Compound	Symmetry	Functional	Remark	Mean electron effective mass [electron masses]
BaCdCO3F2	P63/m	PBEsol	-	0.51
Cs3K3TeS2Se3	R3	PBEsol	-	0.41
Li3CoO4	Cmmm	r²SCAN	not the ground state; doubtful: the gap is so narrow that the bands may be inverted	0.53
Cu2CaSnSe3S	Cm	MS-PBEl	-	0.15
InGaAlAs3	Cm	AM05	-	0.04
LiYPdSi	F-43m	PBEsol	-	0.48
BaNb2O6	Pbam	mTASK	-	0.90
ordered Sn0.25Si0.625Ge0.125	Pm	HSE06	doubtful	0.25
Ga2AlB2N5	R3m	r²SCAN	-	0.41
Ti2Pt2GeSn	R3m	EV93	-	0.60
aluminum orthoniobate (AlNbO4)	F-43m	LDA	-	2.23
PbSi5C6	C222	r²SCAN+rVV10	-	0.36
ScGaAlN3	I4mm	vdW-DF-C09	doubtful	0.26
Zn7Se2S4Te	Cm	r²SCAN	-	0.16
CsFeF6	R-3m	r²SCAN+rVV10	doubtful	5.66
Li2CdSiSe2Te2	C2	HSE06	-	0.19
Cu3PO4	P-3m1	rVV10	-	0.80
BaSrFeTaO6	F-43m	LAK	not the ground state	0.80
Mg2SiTe4	I-42m	PBEsol	-	0.62
Te4AsP3Cl4	P3m1	rVV10	doubtful: it relaxed to a cell whose proportions differ from the given one's by over 8%	0.22
K2Ag2TiSe4	C222	rMS-RPBEl	doubtful	1.08
Hf2ZrTiS8	Pm	vdW-DF	-	0.73
KTlH2Br4	I422	r²SCAN	doubtful	0.47
PbCdSe2	P-4m2	r²SCAN	-	0.70